compound; case; theory; remark; Fermi-referenced Ru 3d5/2 XPS binding energy calibrated to a single measured peak [eV]; binding energy offset of the ruthenium 3d5/2 photoemission peak from the substrate's own peak [eV]
Ru(0001)-p(2×2)-O (θ = 1/4, hcp sites); "surface Ru atom (bonded to H and 9 Ru, and to C of the adsorbate; 1.2 Å below the adsorbate-free surface's top heavy atom) beside intact adsorbed (benzene)(1,3-cyclohexadiene)ruthenium, at a coverage of 0.99/nm²"; PBEsol ΔSCF on r²SCAN+rVV10 geometries; its lab check passed, but had no case like this; 279.64; -0.35